According to HISS, an unsaturated bond on a Si atom bonded to three C atoms, close to the interface of SiO2 on 4H-SiC(1-100) (0.2 Å into the 4H-SiC from interface 1, total charge 0, reaction: Si• + H2 → Si-H + H) (remark: one path at one site in one model; the same calculation in HSE06 missed its lab check) has an energy of the initial state relative to the neutral dangling bond alone and H2 in the gas of 0.02 eV and a reaction energy from separated reactants to separated products of 0.60 eV.

At the B2GP-PLYP-D3(BJ)//ωB97X-D3(BJ) level, the gas-phase ion-pair formation e⁻ + TeI4 → TeI3⁺ + I⁻ + e⁻ (remark: not checked against measurements) shows a thermochemical threshold energy at 0 K of 5.47 eV.

At the r²SCAN ΔSCF level, an O atom (of a hydroxyl; neighbours Zn at 1.94 Å (which has 4 O), Ga at 1.96 Å (5 O), Zn at 2.23 Å (5 O); H at 0.978 Å; 0.98 Å from the defect) at interstitial H (charge +1; as a hydroxyl; nearest metals Ga at 2.3 Å, Zn at 2.4 Å, Ga at 2.5 Å, Zn at 2.7 Å and Ga at 2.9 Å) in amorphous oxide with a metal composition of In:Ga:Zn = 1:2:1 (remark: a learned potential made the glass; without the cell's charged background, about 0.2 eV higher per unit of positive charge) shows a core-level O 1s binding-energy shift (relative to its element's mean in the defect-free film) of 1.93 eV.

According to rev-vdW-DF2, Au on Se's site in free-standing monolayer InSe (remark: a lower bound, as the guest's own compounds aren't counted; not checked against measurements) has a formation energy when neutral (In-rich, with Au from fcc Au) of 1.62 eV and a formation energy when neutral (Se-rich, with Au from fcc Au) of 2.51 eV.

According to transition-state theory with Eckart tunneling on ωB97M-V//ωB97X-D3(BJ), the metathesis reaction TaF5 + Al(CH3)3 → Ta(CH3)F4 + Al(CH3)2F in the gas phase (remark: not checked against measurements; in ωB97M-V at 300 °C it's limited by collisions, so only an upper bound; overstated, as the saddle lies below the reactants) has a log10 of the rate constant in cm³ molecule⁻¹ s⁻¹ (100 °C, high-pressure limit) of -9.5, a log10 of the rate constant in cm³ molecule⁻¹ s⁻¹ (200 °C, high-pressure limit) of -9.5, a log10 of the rate constant in cm³ molecule⁻¹ s⁻¹ (300 °C, high-pressure limit) of -9.5 and a log10 of the rate constant in cm³ molecule⁻¹ s⁻¹ (400 °C, high-pressure limit) of -9.5.

According to a collision-limit estimate on PBE0-D3(BJ), the gas-phase reaction TeH(NEtMe) → TeH + NEtMe (remark: not checked against measurements; spin-orbit coupling is treated only roughly) has a log10 of an upper bound on the high-pressure rate constant in s⁻¹ (200 °C) of 0.7, a log10 of an upper bound on the high-pressure rate constant in s⁻¹ (300 °C) of 3.6 and a log10 of an upper bound on the high-pressure rate constant in s⁻¹ (400 °C) of 5.7.

At the PBEsol on HSE06 geometries level, a vacancy of O in HfZrO4 in Pc (polar orthorhombic phase, Hf and Zr in alternate (001) planes, charge +1, spin 1/2, on the O site with 1 Hf and 2 Zr at a mean 2.11 Å, about C1 symmetry, nucleus: O with 2 Zr at 2.11 to 2.36 Å and 2 Hf at 2.18 to 2.19 Å, 4.5 Å from the atom with the most spin) shows an isotropic ¹⁷O hyperfine coupling a of -8.36 MHz, an axial ¹⁷O hyperfine coupling b (A∥ = a + 2b) of -3.59 MHz, a quadrupole coupling eQVzz/h of ¹⁷O of -0.85 MHz and a net spin on the atom (in its Voronoi cell) of 0.059 electrons.

At the transition-state theory on rev-vdW-DF2//r²SCAN+rVV10 level, the etch step (*Ge)2(*GeH)GeH + HF(g) → (*Ge)2GeHF + *GeH2 (HF breaking the Ge-Ge dimer bond) on Ge(100)-(2×1), with one H on each dimer atom (1.28 nm² cell) (remark: r2SCAN+rVV10 missed its lab check on barriers) shows a log10 of the rate of crossing the barrier in s⁻¹ (from the gas at 1 Torr, per free site, 25 °C) of -14.4, a log10 of the rate of crossing the barrier in s⁻¹ (from the gas at 1 Torr, per free site, 250 °C) of -6.7, a log10 of the rate of crossing the barrier in s⁻¹ (from the gas at 1 Torr, per free site, 600 °C) of -2.5 and a log10 of the rate constant of crossing the barrier in s⁻¹ (from the adsorbed state, 25 °C) of -7.8.

According to HSE06 on r²SCAN geometries, an O atom (bonded to 3 In and 1 Zn; 2.84 Å from the defect) at interstitial H (charge +1; as a hydroxyl; nearest metals Zn at 2.3 Å, Zn at 2.4 Å, In at 2.4 Å, Zn at 2.4 Å and In at 2.8 Å) in amorphous In-Zn mixed oxide with a molar In-to-Zn ratio of 1:2 (remark: such values missed their lab check; a learned potential made the glass) has a quadrupole coupling C_Q of ¹⁷O of 2.56 MHz.

At the CCSD(T)//ωB97X-D3(BJ) level, O atom elimination from CuO2 upon gas-phase electron capture to leave the CuO⁻ anion (remark: not checked against measurements; a ground state's spin is unsure) shows a thermochemical threshold energy at 0 K of 0.65 eV.

According to hybrid DFT (HSE06), carbon replacing nitrogen neighboring phosphorus replacing silicon in β-trisilicon tetranitride in P6_3/m, no. 176 (charge -1, spin 1/2, on the N site with 3 Si at a mean 1.74 Å, about Cs symmetry, nucleus: Si with 4 N at 1.74 to 1.77 Å, 3.02 Å from the atom with the most spin) (remark: this charge is never the stable one) has a net spin on the atom (in its Voronoi cell) of 0.008 electrons, a net s spin on the atom (in its PAW sphere) of 0.003 electrons and a net p spin on the atom (in its PAW sphere) of 0.003 electrons.

According to DD-PBE0 on HSE06 geometries, a tungsten interstitial in wurtzite gallium mononitride (charge +3, spin 1/2, about Cs symmetry, nucleus: W with 5 N at 1.97 to 2.49 Å and 1 Ga at 2.40 Å, part of the defect and with the most spin) has a net spin on the atom (in its Voronoi cell) of 0.826 electrons.

According to CCSD(T)//ωB97X-D3(BJ), the gas-phase conversion of Ga(CH3)3 to Ga(CH3)2I via protonolysis by HI with release of CH4 (remark: the same calculation in ωB97M-V missed its lab check on activation energies; its basis overbinds saddles with such heavy atoms, so the barrier is probably too low) has an activation enthalpy at 298 K (from separated reactants, singlet path) of 14.2 kJ/mol.

At the optB88-vdW//rev-vdW-DF2 level, WO2F adsorbed on W(110) (remark: the same calculation in rev-vdW-DF2 missed its lab check on binding energies) shows a harmonic free energy of adsorption at 10 Pa (200 °C) of -3.70 eV, a harmonic free energy of adsorption at 10 Pa (300 °C) of -3.40 eV and a harmonic free energy of adsorption at 10 Pa (400 °C) of -3.11 eV.

At the RPBE//rev-vdW-DF2 level, the reaction Ru(dmbd)* + O* → Ru(CH3C(CH)C(CH2)CH3)* + OH* on Ru(10-15) (dmbd: 2,3-dimethylbutadiene) (remark: this method puts whole depositions too far uphill) shows a reaction energy (each species adsorbed separately) of 0.21 eV.

According to ωB97M(2)//PBE0-D3(BJ), the gas-phase reaction InEt → In + Et (remark: not checked against measurements; spin-orbit coupling is treated only roughly) has a bond dissociation enthalpy at 298 K of 192.0 kJ/mol.

According to r²SCAN + Boltzmann transport with a constant mean free path, AsLaNNi2 in Cmcm, no. 63 (at the r2SCAN equilibrium geometry, lattice constants ordered a < c < b) (remark: not checked against measurements) has a transverse orbital magnetoresistance Δρ/ρ (averaged over three axes, with field times mean free path at 100 T nm) of 2.1 %, a transverse orbital magnetoresistance Δρ/ρ (averaged over three axes, with field times mean free path at 1000 T nm) of 50 %, a longitudinal orbital magnetoresistance Δρ/ρ (averaged over three axes, with field times mean free path at 100 T nm) of 0.71 % and a longitudinal orbital magnetoresistance Δρ/ρ (averaged over three axes, with field times mean free path at 1000 T nm) of 14 %.

According to DD-r²SCAN, substitutional iron in cubic diamond (carbon) (total magnetization (μB): 0 for q = 0, 1 for q = -1) (remark: such barriers missed their lab check, and real ones can be far lower) has a Marcus capture barrier (electron capture at charge 0) of 1.58 eV.

At the transition-state theory with Eckart tunneling on ωB97M-V//ωB97X-D3(BJ) level, the gas-phase oxidative addition Rh(CH2CHCH2)(CO)2 + HCl → RhH(CH2CHCH2)Cl(CO)2 (remark: this method missed its lab check on rates; may be far slower at low pressure) shows a log10 of the reaction probability per collision (100 °C, high-pressure limit) of -12.2, a log10 of the reaction probability per collision (200 °C, high-pressure limit) of -10.5, a log10 of the reaction probability per collision (300 °C, high-pressure limit) of -9.3 and a log10 of the reaction probability per collision (400 °C, high-pressure limit) of -8.5.

According to r²SCAN-D4//ωB97X-D3(BJ), gaseous ScMe2⁻ (singlet, anion of: dimethylscandium) has an electronic energy of the triplet relative to the singlet of 0.30 eV.

According to r²SCAN+rVV10, N-doped Pca2₁ HfO2 with N substituting on 6.25% of the anion sublattice and compensating O vacancies on 3.12% of O sites (homogeneous switching via polar/spacer layer exchange, stress-free Hf32O58N4 cell) has a volume per cation site (at the transition state) of 33.27 Å³ and a theoretical band gap (at the transition state) of 3.71 eV.

According to r²SCAN+rVV10, the reaction Ga* + 3 F* + 2 Hhfac(g) → Ga vacancy + GaF(hfac)2(g) + 2 HF(g) at a top Ga atom (originally bonded to 6 F) on GaF3(01-12) surface at a six-coordinate site (cell area 2.01 nm²) (remark: this method missed its lab check on which materials etch) has an overall reaction energy per atom removed of 3.59 eV.

According to DFT-LDA, 3L-MoS2 with AbA/CaC/AbA stacking order (site order bottom to top, uppercase = anion, symmetric double-gate doping, Tel = 300 K, fixed ions, ΔV = V_vac(top) − V_vac(bottom), each extrapolated to the midplane of the outermost atoms) (remark: the same calculation in r2SCAN+rVV10 missed its lab check) has an electrostatic potential step with 3×10¹³ electrons per cm² of 0.0 mV.

At the DFT (r2SCAN) level, CoSi2 in Fm-3m (fluorite-type structure, in shear on (111) along [-1-12], other stresses relaxed) (remark: past the first instability in r2SCAN) shows a strain energy (at 14% shear strain) of 38.4 meV/atom, a strain energy (at 17.5% shear strain) of 57.4 meV/atom, a strain energy (at 21% shear strain) of 80.6 meV/atom, a strain energy (at 24.5% shear strain) of 110.1 meV/atom, a strain energy (at 28% shear strain) of 147.2 meV/atom and a strain energy (at 31.5% shear strain) of 191.6 meV/atom.

According to HSE06 on r²SCAN geometries, Sb-doped 4H-SiC (P6₃mc, 1.3×10²¹ cm⁻³, 2.78% of Si sites substituted) (ordered neutral k-site dopants, 4 C neighbors, undoped-host lattice (r2SCAN), site sym. 3m, w/o SOC) (remark: this method missed its lab check; another form is close in energy, and other methods may prefer it) has an optical effective mass along c (undoped host with as many electrons in rigid bands) of 0.695 m_e and an optical effective mass perpendicular to c (undoped host with as many electrons in rigid bands) of 0.365 m_e.

At the HSE06 + Boltzmann transport with a constant relaxation time level, half-Heusler CuMgSn (r2SCAN-optimized geometry) (remark: the same calculation in r2SCAN missed its lab check on Hall coefficients for a constant mean free path) shows an ordinary weak-field Hall coefficient at 295 K (negative if electron-like) of 1.69 ×10⁻¹⁰ m³/C.

According to ωB97X-D3(BJ), gaseous SnCl4(OMe2)⁻ (doublet, in loosely held pieces, anion of: tetrachloro(dimethyl ether)tin) has a shortest Sn-Cl distance of 2.396 Å and a Sn-O distance of 2.910 Å.

At the DFT (PBEsol) level, silicon(IV) oxide in P3_121, no. 152 (α-quartz, uniaxial compression along [0001], all other stress components relaxed) (remark: past the first instability in r2SCAN) shows a true compressive stress (at 14% compressive strain) of 12.9 GPa, a true compressive stress (at 16% compressive strain) of 14.0 GPa, a true compressive stress (at 18% compressive strain) of 14.5 GPa, a true compressive stress (at 20% compressive strain) of 14.7 GPa, a true compressive stress (at 22% compressive strain) of 14.6 GPa and a true compressive stress (at 24% compressive strain) of 14.4 GPa.

At the DD-PBE0 on HSE06 geometries level, fluorine replacing carbon neighboring a missing silicon atom in 4H-carborundum in P6_3mc, no. 186 (4H polytype, charge -2, spin 1/2, on the hexagonal site of Si and the quasi-cubic site of C, about C1 symmetry, nucleus: Si with 4 C at 1.83 to 1.91 Å, 1.83 Å from the atom with the most spin) shows a net spin on the atom (in its Voronoi cell) of 0.007 electrons.

According to ωB97M-V//ωB97X-D3(BJ), the gas-phase ion-pair formation e⁻ + SiCl3(NMe2) → SiCl2(NMe2)⁺ + Cl⁻ + e⁻ (remark: not checked against measurements) has a thermochemical threshold energy at 0 K of 7.77 eV.

According to ωB97X-D3(BJ), gaseous PMe2(NCO)⁻ (doublet, in loosely held pieces, anion of: (isocyanato)dimethylphosphine) (remark: the ion is at best metastable) has a shortest P-C distance of 1.832 Å and a P-N distance of 4.357 Å.

At the a collision-limit estimate on ωB97M(2)//PBE0-D3(BJ) level, the gas-phase reaction Si(tBu)Cl3 → SiCl3 + tBu (remark: not checked against measurements) shows a log10 of an upper bound on the high-pressure rate constant in s⁻¹ (200 °C) of -20.0, a log10 of an upper bound on the high-pressure rate constant in s⁻¹ (300 °C) of -12.9 and a log10 of an upper bound on the high-pressure rate constant in s⁻¹ (400 °C) of -8.0.